amorphous In-Ga-Zn oxide (In:Ga:Zn = 4:1:1), O atom (neighbours In at 2.10 Å (which has 4 O), In at 2.11 Å (5 O), In at 2.11 Å (5 O); 2.68 Å from the defect) at an O vacancy holding one H (charge -1; as H on metal; the missing O was bonded to 4 In; nearest metals In at 1.8 Å, In at 2.1 Å, In at 2.5 Å, In at 2.5 Å and Ga at 3.4 Å) by r²SCAN ΔSCF (remark: not checked against measurements; a learned potential made the glass; it may ionize in a larger cell; metals trap two of the electrons, and in HSE06 such forms are almost never as stable as charge +1; without the cell's charged background, about 0.2 eV higher per unit of positive charge) → XPS chemical shift ΔE$_b$ of the O 1s level relative to its mean in the defect-free film -0.38 eV
amorphous Al2O3 on amorphous In3GaZn2O8, O atom (bonded to 1 N at 1.39 Å and 2 Ga at 1.92 to 2.02 Å; bonded to the added N; 1.9 Å into the amorphous In3GaZn2O8 from the interface) at an O vacancy with added NH (charge +6; 0.6 Å into the amorphous In3GaZn2O8 from the interface) in a stack by PBEsol ΔSCF on HSE06 geometries (remark: atoms' shifts narrowly missed their lab check; one small model of the interface; includes a wider rearrangement of the stack; an unsure alignment; atoms move off their sites; the passivant doesn't stay bonded at the defect) → O 1s core-level shift with respect to the mean binding energy in the interior of a-In$_3$GaZn$_2$O$_8$ without the defect 4.02 eV, O 1s initial-state shift with respect to the average binding energy in the interior of the amorphous In$_3$GaZn$_2$O$_8$ without the defect 3.34 eV, final-state relaxation component of the oxygen 1s photoemission shift from the average line inside the amorphous In$_3$GaZn$_2$O$_8$ before the defect is introduced 0.68 eV